First-principles data

BLYP gives the (11-20) surface of ZrMoN2 in No. 187 (film thickness 9.0 Å) a calculated band gap of 0.00 eV.